Calculated properties

amorphous In₂O₃, O atom (bonded to 4 In; 3.06 Å from the defect) at interstitial H (charge +1; as a hydroxyl; nearest metals In at 2.6 Å, In at 2.7 Å, In at 2.7 Å, In at 2.9 Å and In at 2.9 Å) by r2SCAN meta-GGA (remark: not checked against measurements; a learned potential made the glass; without the cell's charged background, about 0.2 eV higher per unit of positive charge; with the core hole its sign may differ) => O 1s binding energy shift without final-state effects, relative to the O average in the defect-free film 0.37 eV, O 1s binding energy shift without final-state effects, relative to the same atom in the absence of the defect 0.08 eV
a-In–Ga–Zn–O with cation ratio In:Ga:Zn = 1:3:6, O atom (neighbours Ga at 1.86 Å (which has 4 O), Zn at 1.91 Å (4 O), Zn at 2.00 Å (4 O), Zn at 2.14 Å (5 O); 3.31 Å from the defect) at an O vacancy with one H 3.7 Å away (charge -1; as H on metal; the missing O was bonded to 1 Ga and 3 Zn; the metals nearest to the vacant site are Ga at 1.3 Å, Ga at 1.7 Å, Zn at 2.3 Å, Zn at 3.3 Å and Zn at 3.4 Å) by r2SCAN meta-GGA (remark: not checked against measurements; a learned potential made the glass; metals trap two of the electrons, and in HSE06 such forms are almost never as stable as charge +1; without the cell's charged background, about 0.2 eV higher per unit of positive charge; with the core hole its sign may differ) => O 1s binding energy shift without final-state effects, relative to the O average in the defect-free film -0.09 eV, O 1s binding energy shift without final-state effects, relative to the same atom in the absence of the defect -0.48 eV
a-In–Ga–Zn–O with cation ratio In:Ga:Zn = 2:3:1, O atom (bonded to 1 Ga and 2 Zn; 2.90 Å from the defect) at interstitial H (charge -1; as a hydroxyl; nearest metals Ga at 2.3 Å, In at 2.8 Å, In at 2.8 Å, In at 2.9 Å and Ga at 2.9 Å) by r2SCAN meta-GGA (remark: not checked against measurements; a learned potential made the glass; metals trap two of the electrons, and in HSE06 such forms are almost never as stable as charge +1; includes a lasting rearrangement of the glass; without the cell's charged background, about 0.2 eV higher per unit of positive charge; with the core hole its sign may differ) => O 1s binding energy shift without final-state effects, relative to the O average in the defect-free film -0.58 eV, O 1s binding energy shift without final-state effects, relative to the same atom in the absence of the defect 0.06 eV
amorphous In-Ga-Zn oxide (In:Ga:Zn = 1:1:2), O atom (bonded to 2 In and 1 Zn; 3.49 Å from the defect) at an O vacancy with one H 3.1 Å away (charge -1; as H on metal; the missing O was bonded to 1 In, 1 Ga and 2 Zn; the metals nearest to the vacant site are In at 1.7 Å, In at 2.1 Å, Zn at 2.2 Å, Ga at 2.7 Å and Zn at 3.2 Å) by r2SCAN meta-GGA (remark: not checked against measurements; a learned potential made the glass; metals trap two of the electrons, and in HSE06 such forms are almost never as stable as charge +1; includes a lasting rearrangement of the glass; without the cell's charged background, about 0.2 eV higher per unit of positive charge; with the core hole its sign may differ) => O 1s binding energy shift without final-state effects, relative to the O average in the defect-free film -0.17 eV, O 1s binding energy shift without final-state effects, relative to the same atom in the absence of the defect -0.23 eV
amorphous Ga-Zn-O with Ga:Zn = 1:1, O atom (bonded to 2 Ga and 1 Zn; 3.21 Å from the defect) at interstitial H (charge -1; as H on metal; nearest metals Zn at 1.6 Å, Zn at 1.8 Å, Ga at 2.9 Å, Zn at 3.2 Å and Zn at 3.3 Å) by r2SCAN meta-GGA (remark: not checked against measurements; a learned potential made the glass; usually not the lowest form at this charge; without the cell's charged background, about 0.2 eV higher per unit of positive charge; with the core hole its sign may differ) => O 1s binding energy shift without final-state effects, relative to the O average in the defect-free film 0.04 eV, O 1s binding energy shift without final-state effects, relative to the same atom in the absence of the defect 0.02 eV
amorphous Ga-Zn-O with Ga:Zn = 1:5, O atom (bonded to 1 Ga and 3 Zn; 3.14 Å from the defect) at an O vacancy holding one H (charge -1; as H on metal; the missing O was bonded to 4 Zn; nearest metals Zn at 1.9 Å, Zn at 2.0 Å, Zn at 2.1 Å, Zn at 2.2 Å and Zn at 3.4 Å) by r2SCAN meta-GGA (remark: not checked against measurements; a learned potential made the glass; it may ionize in a larger cell; metals trap two of the electrons, and in HSE06 such forms are almost never as stable as charge +1; without the cell's charged background, about 0.2 eV higher per unit of positive charge; with the core hole its sign may differ) => O 1s binding energy shift without final-state effects, relative to the O average in the defect-free film 0.13 eV, O 1s binding energy shift without final-state effects, relative to the same atom in the absence of the defect 0.06 eV
a-In–Ga–Zn–O with cation ratio In:Ga:Zn = 2:1:2, O atom (bonded to 2 In and 1 Ga; to 3 In and 1 Ga without the defect; 2.75 Å from the defect) at an O vacancy (charge +2; the missing O was bonded to 2 In, 1 Ga and 1 Zn; nearest metals Ga at 2.1 Å, Zn at 2.4 Å, In at 2.4 Å, In at 2.7 Å and Ga at 3.0 Å) by r2SCAN meta-GGA (remark: not checked against measurements; a learned potential made the glass; includes a lasting rearrangement of the glass; without the cell's charged background, about 0.2 eV higher per unit of positive charge; with the core hole its sign may differ) => O 1s binding energy shift without final-state effects, relative to the O average in the defect-free film 0.14 eV, O 1s binding energy shift without final-state effects, relative to the same atom in the absence of the defect 0.04 eV
a-In–Ga–Zn–O with cation ratio In:Ga:Zn = 3:2:1, O atom (neighbours Ga at 1.90 Å (which has 5 O), Zn at 1.99 Å (5 O), In at 2.10 Å (6 O); 2.47 Å from the defect) at an O vacancy (charge 0; the missing O was bonded to 1 In and 2 Ga; nearest metals Ga at 1.5 Å, Ga at 1.7 Å, In at 2.7 Å, Ga at 3.3 Å and Zn at 3.6 Å) by r2SCAN meta-GGA (remark: not checked against measurements; a learned potential made the glass; with the core hole its sign may differ) => O 1s binding energy shift without final-state effects, relative to the O average in the defect-free film -0.11 eV, O 1s binding energy shift without final-state effects, relative to the same atom in the absence of the defect 0.34 eV
amorphous In-Ga-O with In:Ga = 3:1, O atom (bonded to 3 In and 1 Ga; 2.74 Å from the defect) at interstitial H (charge -1; as a hydroxyl; nearest metals Ga at 2.3 Å, Ga at 2.4 Å, In at 2.8 Å, In at 3.0 Å and In at 3.1 Å) by r2SCAN meta-GGA (remark: not checked against measurements; a learned potential made the glass; it may ionize in a larger cell; metals trap two of the electrons, and in HSE06 such forms are almost never as stable as charge +1; without the cell's charged background, about 0.2 eV higher per unit of positive charge; with the core hole its sign may differ) => O 1s binding energy shift without final-state effects, relative to the O average in the defect-free film 0.01 eV, O 1s binding energy shift without final-state effects, relative to the same atom in the absence of the defect 0.05 eV
amorphous In-Zn oxide (In:Zn = 1:2), O atom (bonded to 4 In; 2.61 Å from the defect) at interstitial H (charge +1; as a hydroxyl; nearest metals Zn at 2.2 Å, Zn at 2.5 Å, In at 2.6 Å, In at 2.6 Å and In at 2.8 Å) by r2SCAN meta-GGA (remark: not checked against measurements; a learned potential made the glass; without the cell's charged background, about 0.2 eV higher per unit of positive charge; with the core hole its sign may differ) => O 1s binding energy shift without final-state effects, relative to the O average in the defect-free film 0.08 eV, O 1s binding energy shift without final-state effects, relative to the same atom in the absence of the defect 0.14 eV
amorphous In-Ga-O with In:Ga = 2:1, O atom (bonded to 2 In and 1 Ga; 3.61 Å from the defect) at an O vacancy with one H 4.4 Å away (charge +1; as H on metal; the missing O was bonded to 1 In and 2 Ga; the metals nearest to the vacant site are Ga at 2.1 Å, Ga at 2.5 Å, In at 2.7 Å, In at 3.1 Å and Ga at 3.2 Å) by r2SCAN meta-GGA (remark: not checked against measurements; a learned potential made the glass; without the cell's charged background, about 0.2 eV higher per unit of positive charge; with the core hole its sign may differ) => O 1s binding energy shift without final-state effects, relative to the O average in the defect-free film -0.23 eV, O 1s binding energy shift without final-state effects, relative to the same atom in the absence of the defect -0.09 eV
amorphous In-Zn-O with In:Zn = 1:3, O atom (bonded to 1 In and 3 Zn; 3.92 Å from the defect) at an O vacancy holding one H (charge -1; as H on metal; the missing O was bonded to 1 In and 3 Zn; nearest metals Zn at 1.3 Å, In at 2.0 Å, Zn at 2.1 Å, Zn at 2.3 Å and Zn at 3.1 Å) by r2SCAN meta-GGA (remark: not checked against measurements; a learned potential made the glass; it may ionize in a larger cell; metals trap two of the electrons, and in HSE06 such forms are almost never as stable as charge +1; without the cell's charged background, about 0.2 eV higher per unit of positive charge; with the core hole its sign may differ) => O 1s binding energy shift without final-state effects, relative to the O average in the defect-free film -0.11 eV, O 1s binding energy shift without final-state effects, relative to the same atom in the absence of the defect 0.04 eV
amorphous In-Ga oxide (In:Ga = 1:2), O atom (bonded to 3 In and 1 Ga; 3.99 Å from the defect) at interstitial H (charge -1; as a hydroxyl; nearest metals In at 2.5 Å, In at 2.5 Å, Ga at 2.5 Å, Ga at 2.6 Å and In at 2.6 Å) by r2SCAN meta-GGA (remark: not checked against measurements; a learned potential made the glass; metals trap two of the electrons, and in HSE06 such forms are almost never as stable as charge +1; without the cell's charged background, about 0.2 eV higher per unit of positive charge; with the core hole its sign may differ) => O 1s binding energy shift without final-state effects, relative to the O average in the defect-free film -0.27 eV, O 1s binding energy shift without final-state effects, relative to the same atom in the absence of the defect -0.13 eV
amorphous In-Ga-Zn oxide (In:Ga:Zn = 1:4:1), O atom (bonded to 2 In, 1 Ga and 1 Zn; 3.39 Å from the defect) at an O vacancy holding one H (charge +1; as H on metal; the missing O was bonded to 2 Ga; nearest metals Ga at 1.8 Å, Ga at 2.4 Å, Zn at 2.7 Å, Ga at 2.9 Å and Zn at 3.0 Å) by r2SCAN meta-GGA (remark: not checked against measurements; a learned potential made the glass; without the cell's charged background, about 0.2 eV higher per unit of positive charge; with the core hole its sign may differ) => O 1s binding energy shift without final-state effects, relative to the O average in the defect-free film -0.29 eV, O 1s binding energy shift without final-state effects, relative to the same atom in the absence of the defect 0.09 eV
amorphous Ga₂O₃, O atom (bonded to 3 Ga; 3.28 Å from the defect) at interstitial H (charge -1; as a hydroxyl; nearest metals Ga at 2.5 Å, Ga at 2.6 Å, Ga at 3.1 Å, Ga at 3.1 Å and Ga at 3.2 Å) by r2SCAN meta-GGA (remark: not checked against measurements; a learned potential made the glass; metals trap two of the electrons; includes a lasting rearrangement of the glass; without the cell's charged background, about 0.2 eV higher per unit of positive charge; with the core hole its sign may differ) => O 1s binding energy shift without final-state effects, relative to the O average in the defect-free film -0.21 eV, O 1s binding energy shift without final-state effects, relative to the same atom in the absence of the defect -0.77 eV
amorphous In-Ga-O with In:Ga = 1:1, O atom (bonded to 3 In; 3.90 Å from the defect) at interstitial H (charge -1; as H on metal; nearest metals In at 1.8 Å, In at 2.1 Å, In at 3.1 Å, Ga at 3.3 Å and Ga at 3.3 Å) by r2SCAN meta-GGA (remark: not checked against measurements; a learned potential made the glass; usually not the lowest form at this charge; includes a lasting rearrangement of the glass; without the cell's charged background, about 0.2 eV higher per unit of positive charge; with the core hole its sign may differ) => O 1s binding energy shift without final-state effects, relative to the O average in the defect-free film -0.50 eV, O 1s binding energy shift without final-state effects, relative to the same atom in the absence of the defect -0.11 eV
a-In–Ga–Zn–O with cation ratio In:Ga:Zn = 1:3:2, O atom (bonded to 1 In and 3 Zn; to 1 In and 2 Zn without the defect; 3.41 Å from the defect) at an O vacancy (charge 0; the missing O was bonded to 1 In, 2 Ga and 1 Zn; nearest metals In at 1.6 Å, Ga at 2.0 Å, Zn at 2.1 Å, Ga at 2.2 Å and Zn at 3.6 Å) by r2SCAN meta-GGA (remark: not checked against measurements; a learned potential made the glass; with the core hole its sign may differ) => O 1s binding energy shift without final-state effects, relative to the O average in the defect-free film 0.05 eV, O 1s binding energy shift without final-state effects, relative to the same atom in the absence of the defect -0.04 eV
amorphous Ga-Zn oxide (Ga:Zn = 5:1), O atom (bonded to 3 Ga; 3.04 Å from the defect) at interstitial H (charge +1; as a hydroxyl; nearest metals Ga at 2.3 Å, Ga at 2.3 Å, Ga at 2.5 Å, Ga at 3.3 Å and Ga at 3.3 Å) by r2SCAN meta-GGA (remark: not checked against measurements; a learned potential made the glass; without the cell's charged background, about 0.2 eV higher per unit of positive charge; with the core hole its sign may differ) => O 1s binding energy shift without final-state effects, relative to the O average in the defect-free film 0.37 eV, O 1s binding energy shift without final-state effects, relative to the same atom in the absence of the defect 0.10 eV
amorphous In-Zn-O with In:Zn = 5:1, O atom (bonded to 2 In and 2 Zn; 3.82 Å from the defect) at two interstitial H from a split H2 (charge 0; as one H on metal and a hydroxyl; the metals nearest to either H are In at 1.8 Å, Zn at 2.3 Å, In at 2.6 Å, In at 2.8 Å and In at 3.2 Å) by r2SCAN meta-GGA (remark: not checked against measurements; a learned potential made the glass; with the core hole its sign may differ) => O 1s binding energy shift without final-state effects, relative to the O average in the defect-free film 0.04 eV, O 1s binding energy shift without final-state effects, relative to the same atom in the absence of the defect -0.07 eV
amorphous In-Ga-Zn oxide (In:Ga:Zn = 2:1:3), O atom (bonded to 3 In and 1 Zn; 2.61 Å from the defect) at interstitial H (charge -1; as H on metal; nearest metals Zn at 1.7 Å, Zn at 1.8 Å, Zn at 1.9 Å, Ga at 3.5 Å and In at 3.5 Å) by r2SCAN meta-GGA (remark: not checked against measurements; a learned potential made the glass; usually not the lowest form at this charge; includes a lasting rearrangement of the glass; without the cell's charged background, about 0.2 eV higher per unit of positive charge; with the core hole its sign may differ) => O 1s binding energy shift without final-state effects, relative to the O average in the defect-free film -0.07 eV, O 1s binding energy shift without final-state effects, relative to the same atom in the absence of the defect 0.08 eV
amorphous Ga-Zn-O with Ga:Zn = 2:1, O atom (bonded to 3 Ga; 3.20 Å from the defect) at interstitial H (charge +1; as a hydroxyl; nearest metals Ga at 2.3 Å, Ga at 2.5 Å, Ga at 2.5 Å, Ga at 2.7 Å and Zn at 2.8 Å) by r2SCAN meta-GGA (remark: not checked against measurements; a learned potential made the glass; includes a lasting rearrangement of the glass; without the cell's charged background, about 0.2 eV higher per unit of positive charge; with the core hole its sign may differ) => O 1s binding energy shift without final-state effects, relative to the O average in the defect-free film 0.44 eV, O 1s binding energy shift without final-state effects, relative to the same atom in the absence of the defect -0.07 eV
amorphous In-Ga-Zn oxide (In:Ga:Zn = 1:2:1), O atom (bonded to 2 In and 2 Ga; 2.96 Å from the defect) at interstitial H (charge -1; as a hydroxyl; nearest metals Ga at 2.4 Å, Ga at 2.5 Å, In at 3.1 Å, Ga at 3.3 Å and Ga at 3.3 Å) by r2SCAN meta-GGA (remark: not checked against measurements; a learned potential made the glass; metals trap two of the electrons, and in HSE06 such forms are almost never as stable as charge +1; includes a lasting rearrangement of the glass; without the cell's charged background, about 0.2 eV higher per unit of positive charge; with the core hole its sign may differ) => O 1s binding energy shift without final-state effects, relative to the O average in the defect-free film 0.61 eV, O 1s binding energy shift without final-state effects, relative to the same atom in the absence of the defect -0.19 eV
a-In–Ga–Zn–O with cation ratio In:Ga:Zn = 5:1:6, O atom (bonded to 3 In and 1 Zn; 2.94 Å from the defect) at interstitial H (charge -1; as H on metal; nearest metals Zn at 1.7 Å, In at 1.9 Å, Zn at 2.2 Å, Zn at 3.3 Å and Zn at 3.3 Å) by r2SCAN meta-GGA (remark: not checked against measurements; a learned potential made the glass; usually not the lowest form at this charge; without the cell's charged background, about 0.2 eV higher per unit of positive charge; with the core hole its sign may differ) => O 1s binding energy shift without final-state effects, relative to the O average in the defect-free film -0.08 eV, O 1s binding energy shift without final-state effects, relative to the same atom in the absence of the defect -0.27 eV
amorphous In-Ga-Zn oxide (In:Ga:Zn = 10:1:1), O atom (bonded to 2 In and 1 Ga; 1.93 Å from the defect) at interstitial H (charge -1; as a hydroxyl; nearest metals In at 2.5 Å, In at 2.7 Å, In at 2.8 Å, Ga at 2.8 Å and Ga at 2.9 Å) by r2SCAN meta-GGA (remark: not checked against measurements; a learned potential made the glass; it may ionize in a larger cell; metals trap two of the electrons, and in HSE06 such forms are almost never as stable as charge +1; without the cell's charged background, about 0.2 eV higher per unit of positive charge; with the core hole its sign may differ) => O 1s binding energy shift without final-state effects, relative to the O average in the defect-free film -0.01 eV, O 1s binding energy shift without final-state effects, relative to the same atom in the absence of the defect 0.16 eV